With r²SCAN, we obtain for KBaBiWO6 (F-43m) a total magnetic moment per atom of 0.00 μB per atom. With r²SCAN, we obtain for S as a dilute alloying solute in Ti2SiC (P63/mmc) a heat of solution of sulfur on the carbon sublattice of -0.73 eV, a C-site substitutional solution enthalpy of S at solute saturation of 1.92 eV and a change in supercell volume on replacing one carbon atom with sulfur of 9.0 Å3. With the study of adsorption in HSE06 (starting from r2SCAN's structures), we obtain for the (0001) surface plane of HfZr (P-6m2) (remark: on one of two sides that nearly tie) a ΔE_ads(CO) at the HSE06 level of -3.495 eV. Calculations on the (0001) surface plane of HgGa4As4Se (R3m) with r²SCAN (remark: may be polar) yield a surface energy per unit area of 0.67 J/m^2.